BrGa2ITe2 in Cm, I_Br^{×} center, 36-atom cell, from the pure elements / r²SCAN+D3(BJ) / defect formation energy: 0.4 eV
Mo3S6Se2V in Cm, Vac_S^{×} center (site 6 of 6), 24-atom cell, from the pure elements / SevenNet-l3i5 (machine-learned potential) (remark: doubtful: it includes the strain energy of another functional's geometry) / defect formation energy: 2.2 eV
PbSSeSn in P2/m, V_Pb^{×} center (next to 4 S and 2 Se), 32-atom cell, from the pure elements / HSE06 (remark: doubtful: it includes the strain energy of another functional's geometry) / defect formation energy: 1.5 eV
Rb2WClBr5 in I4mm, neutral W vacancy, 36-atom cell, from the pure elements / rMS-RPBEl (remark: doubtful: it includes the strain energy of another functional's geometry) / defect formation energy: 1.5 eV